formula, space group, system, method, remark, defect formation energy [eV]
Ba2TiTaO6, #123, "neutral V_O defect (next to 1 Ta and 1 Ti), 30-atom cell, from the pure elements", BLYP, doubtful: it includes the strain energy of another functional's geometry, 6.53
platinum(IV) selenide, -, "neutral V_Pt defect in a sheet, 36-atom cell, Se-rich", DFT (LDA), doubtful: it includes the strain energy of another functional's geometry, 2.75
ordered In0.25Ga0.75Se, #156, "neutral In_i defect, under -1% of biaxial strain in the (0001) plane, 32-atom cell, from the pure elements", DFT (LDA), doubtful: it includes the strain energy of another functional's geometry, 1.76
SnPtSSe3, #156, "neutral Pt_Se defect (site 3 of 3), 24-atom cell, from the pure elements", DFT (LDA), doubtful: it includes the strain energy of another functional's geometry, 1.06
CdZn2O3, #156, "neutral V_Zn defect (site 2 of 2), 24-atom cell, from the pure elements", DFT (PBE), -, 5.46
GaAl3As4, Pm, "neutral Al vacancy (site 3 of 6), 32-atom cell, from the pure elements", DFT (PBE), -, 3.66
HfSn2GeO8, #35, "neutral Hf_Sn defect (site 2 of 2), 24-atom cell, from the pure elements", DFT (LDA), doubtful, -5.42
tetragonal tungstic oxide, #129, "neutral O_i defect, 32-atom cell, O-rich", DFT (PBEsol), -, 3.37
benitoite-type BaTiSi3O9, -, "neutral Ba_i defect, 28-atom cell, from the pure elements", WC, doubtful: it includes the strain energy of another functional's geometry, 0.57
V13Ni3, P4/mmm, "neutral Ni vacancy (site 2 of 3), 32-atom cell, Ni-rich", DFT (PBE), doubtful: it includes the strain energy of another functional's geometry, 1.95
Ga2TeSe, P-3m1, "neutral Te vacancy, 32-atom cell, from the pure elements", PBE+D3(BJ), doubtful, 2.24
TaNbCN, #25, "neutral H_i defect, 32-atom cell, from the pure elements", rev-vdW-DF2, doubtful: it includes the strain energy of another functional's geometry, -0.03